Calculated properties

We ran r2SCAN on Pt2CuAu6 (C2/m) and found that its ε_1 at 633 nm is -8.7 and its imaginary permittivity ε″ at 633 nm is 17. When C12H17Cl2N2O3Re (P1) is calculated with HSE06, the calculated E_g is 2.62 eV.